DFT results

Q: What does DD-PBE0 on HSE06 geometries give for the Mn<sub>Ge</sub> defect in Ge-I (at the measured lattice, charge -2, spin 5/2, about Td symmetry, nucleus: Ge with 4 Ge at 2.44 to 2.45 Å, 6.19 Å from the atom with the most spin, mean of 12 alike) (remark: the isotropic part lacks core polarization)?
A: The isotropic ⁷³Ge hyperfine coupling a is -2.05 MHz and the axial ⁷³Ge hyperfine coupling b (A∥ = a + 2b) is -0.11 MHz.

Task: estimate the DFT-HSE06 result for interstitial W in zinc-blende SiGe [F-43m] (an ordered alloy, charge +1, spin 1/2, about C3v symmetry, nucleus: Ge with 4 Si at 2.40 to 2.52 Å and 1 W at 2.79 Å, 2.79 Å from the atom with the most spin, mean of 3 alike) (remark: sensitive to the k-mesh; the isotropic part lacks core polarization).
Answer: isotropic ⁷³Ge hyperfine coupling a -3.33 MHz and axial ⁷³Ge hyperfine coupling b (A∥ = a + 2b) -4.45 MHz

Q: What does DD-PBE0 on HSE06 geometries give for As on Ge's site in rutile GeO2 [P42/mnm] (charge 0, spin 1/2, about D2h symmetry, nucleus: Ge with 6 O at 1.86 to 1.91 Å, 3.45 Å from the atom with the most spin, mean of 4 alike) (remark: this charge is never the stable one; the isotropic part lacks core polarization)?
A: The isotropic ⁷³Ge hyperfine coupling a is -16.5 MHz and the axial ⁷³Ge hyperfine coupling b (A∥ = a + 2b) is -0.26 MHz.